Calculated properties

hydroxylated monoclinic ZrO2(001), with 7.5 bridging OH per nm², gain peak (mostly the bend of OH bonded to two Zr) in the infrared difference spectrum (after less before, reacting groups only, field normal to the surface, 20 cm-1 line width) of the step O-H* + SiMe3(NMe2) → O-SiMe3* + HNMe2, 1.1 nm² cell by r²SCAN+rVV10 (remark: such values missed their lab check in r2SCAN+rVV10; the product may have lower forms) → harmonic frequency 1081 1/cm
amorphous indium zinc oxide with an atomic In:Zn ratio of 1:5, O atom (bonded to 2 In and 2 Zn at 1.98 to 2.16 Å), sample 6, generated by quenching, no defect introduced by r²SCAN (remark: such values missed their lab check; a learned potential made the glass) → C_Q(¹⁷O) 4.50 MHz, η (EFG) 0.60
aqueous conversion of [WO3(C6H5O)(OH)]²⁻ (distorted trigonal bipyramidal, singlet, ligand bound by 1 phenolic O) to [WO2(C6H5O)(OH)3]²⁻ (octahedral, singlet, ligand bound by 1 phenolic O), balanced by liquid water; ligand, in any protonation state: phenolate by PBE0-D3(BJ)/SMD//B3LYP-D4 with no outer waters (remark: not checked against measurements) → standard Gibbs energy change at 25 °C 24.3 kJ/mol
amorphous 2:1:2 indium-gallium-zinc oxide, O atom (bonded to 1 In, 1 Ga and 2 Zn; 2.74 Å from the defect) at an O vacancy holding one H (charge -1; as H on metal; the missing O was bonded to 1 Ga and 3 Zn; nearest metals Zn at 1.7 Å, Ga at 2.1 Å, Zn at 2.5 Å, Zn at 2.8 Å and In at 2.8 Å) by r²SCAN (remark: not checked against measurements; a learned potential made the glass; it may ionize in a larger cell; metals trap two of the electrons, and in HSE06 such forms are almost never as stable as charge +1; without the cell's charged background, about 0.2 eV higher per unit of positive charge; with the core hole its sign may differ) → O 1s XPS binding energy shift (initial-state approximation) referenced to the mean of all O sites in the defect-free film -0.09 eV, defect-induced initial-state shift in the O 1s binding energy of the same atom 0.07 eV